{"compound": "PdNiGa₂", "space_group": "P4/mmm, No. 123", "method": "PBEsol", "density of states within about 0.2 eV of the Fermi level [states/eV per atom]": 0.439, "mean Fermi velocity [10⁵ m/s]": 6.677, "shear modulus (Hill average) [GPa]": 39.59, "Young's modulus (Hill average) [GPa]": 110.0, "elastic constant C11 [GPa]": 192.3, "elastic constant C12 [GPa]": 149.0}
{"compound": "Ba₂Co₂Zn", "space_group": "R3̄m, No. 166", "method": "rMS-RPBEl", "density of states within about 0.2 eV of the Fermi level [states/eV per atom]": 0.947, "spin polarisation near the Fermi level [%]": 1.12, "largest spin moment on one atom [μB]": 1.531}
{"compound": "Zr2MoCu", "space_group": "Fm-3m", "method": "LDA", "density of states within about 0.2 eV of the Fermi level [states/eV per atom]": 0.725, "mean Fermi velocity [10⁵ m/s]": 4.199}
{"compound": "CuIn₂", "space_group": "I4/mcm, No. 140", "system": "constrained to the AuIn₂ lattice", "method": "PBEsol+SOC", "density of states within about 0.2 eV of the Fermi level [states/eV per atom]": 0.407}
{"compound": "Nb₅Pd", "space_group": "Cmmm, No. 65", "system": "biaxially strained by -1% in the (010) plane", "method": "PBEsol", "density of states within about 0.2 eV of the Fermi level [states/eV per atom]": 0.858, "energy relative to the unstrained cell [meV/atom]": 3.033, "mean in-plane stress, positive in tension [GPa]": -2.756}
{"compound": "ordered Ca₂Pd₂Zn₀.₅Cd₀.₅", "space_group": "C2/m, No. 12", "method": "r2SCAN", "density of states within about 0.2 eV of the Fermi level [states/eV per atom]": 0.400}
{"compound": "Sc₃TiIr₄", "space_group": "P4/mmm, No. 123", "method": "r2SCAN", "density of states within about 0.2 eV of the Fermi level [states/eV per atom]": 0.401}
{"compound": "Ba2Pd3P", "space_group": "Pmm2", "method": "r2SCAN", "density of states within about 0.2 eV of the Fermi level [states/eV per atom]": 0.485, "Drude plasma energy (mean over directions) [eV]": 3.235, "resistivity times mean free path, ρλ (mean over directions) [10⁻¹⁶ Ω m²]": 23.61}
{"compound": "hexagonal Sb₂Te", "space_group": "P3̄m1, No. 164", "system": "biaxially strained by +1.5% in the (101̄0) plane", "method": "LDA", "density of states within about 0.2 eV of the Fermi level [states/eV per atom]": 0.074}
{"compound": "CoPt₅Fe₂", "space_group": "I4/mmm, No. 139", "method": "LDA+SOC", "density of states within about 0.2 eV of the Fermi level [states/eV per atom]": 0.993, "largest spin moment on one atom [μB]": 2.961, "largest orbital moment on one atom, in size [μB]": 0.086}
{"compound": "Ti₆BAs₂", "space_group": "P6̄2m, No. 189", "system": "constrained to the Ti₆BP₂ lattice", "method": "PBEsol", "density of states within about 0.2 eV of the Fermi level [states/eV per atom]": 0.360}
{"compound": "FeB-type TiSi", "space_group": "Pnma", "system": "-0.8% biaxial strain in the (100) plane", "method": "PBEsol", "density of states within about 0.2 eV of the Fermi level [states/eV per atom]": 0.298, "energy relative to the unstrained cell [meV/atom]": 1.779, "mean in-plane stress, positive in tension [GPa]": -2.442}
{"compound": "Sr2Ag3In", "space_group": "Cm", "system": "at 2 GPa", "method": "HSEsol+SOC", "density of states within about 0.2 eV of the Fermi level [states/eV per atom]": 0.473}
{"compound": "Mn3Ge", "space_group": "I4/mmm", "system": "-0.5% biaxial strain in the (100) plane", "method": "r2SCAN", "remark": "not the ground state", "density of states within about 0.2 eV of the Fermi level [states/eV per atom]": 0.622, "mean Fermi velocity [10⁵ m/s]": 3.548, "spin polarisation near the Fermi level [%]": -25.24, "largest spin moment on one atom [μB]": 3.462, "energy relative to the unstrained cell [meV/atom]": 54.83, "mean in-plane stress, positive in tension [GPa]": -8.294, "measured": "unstrained Mn3Ge (D0_22, I4/mmm): ordered moment = 3.4 μB (for Mn, 298 K, composition Mn3.4Ge, site I)"}
{"compound": "TaV₂C₂", "space_group": "Immm, No. 71", "method": "vdW-DF3-opt2", "density of states within about 0.2 eV of the Fermi level [states/eV per atom]": 0.502}
{"compound": "Ga5N2PAs2", "space_group": "R3m", "method": "LDA", "density of states within about 0.2 eV of the Fermi level [states/eV per atom]": 0.061}